BaPbSn2O6 (space group Pmm2) | SevenNet-l3i5 (machine-learned potential) (remark: without LO-TO splitting) | top zone-centre optical mode: 633 1/cm